Calculated properties

[PBEsol on r2SCAN geometries] m-HfO₂(010) with TiN(001) top and bottom electrodes, O on N's site (in the electrode's outer plane; nearest its centre are O at 0.0 Å, Ti at 2.1 Å and Ti at 2.1 Å) in a stack (remark: atoms' shifts narrowly missed their lab check; one small model of the interface; the stack has a lower, rebuilt form): defect-induced initial-state N 1s CLS of a single atom at 3.1 Å from the centre of the defect = 0.04 eV, initial-state contribution to the defect-induced O 1s binding-energy shift ΔE_B, averaged over 2 atoms at a distance of 3.2 Å from the defect center = 0.06 eV